crystal  symmetry  system  method  result
Ge4Hf3Ni4  Immm  (121) surface, treated as non-magnetic  r2SCAN  surface formation energy 1.63 J/m2
BaBi2O6  P-31m  -  r2SCAN  elongation of the equilibrium crystal habit 1; flatness of the Wulff construction 1.23; percentage of total facet area from the dominant form in the equilibrium morphology 77 %; ⟨γ⟩_Wulff 0.73 J/m2; energy of formation of a 5 nm nanocrystal -1.395 eV/atom; Wulff shape sphericity Ψ 0.93
LaCu3Ru4O12  Im-3  (310) surface  r2SCAN  surface formation energy 1.51 J/m2
zinc-blende gallium phosphide  -  neutral Ga monovacancy (V(Ga))  r2SCAN  change in net spin moment caused by a single vacancy 1.95 μ_B